Computed values

formula & system & theory & remark & electron potential energy in vacuum outside the positive polar surface minus that outside the negative one [eV] \\
\hline
a free-standing (0001) film of 6 cation layers cut from wurtzite (P63mc) GaN & 2×2 cell, with 2 × (F⁻ added on the positive face and H⁺ added on the negative face) per 35 Å² cell & LDA on r2SCAN+rVV10 geometries & not checked against measurements; unsure, as the film's gap is nearly or fully closed in r2SCAN+rVV10; sensitive to the arrangement of H & -0.56 \\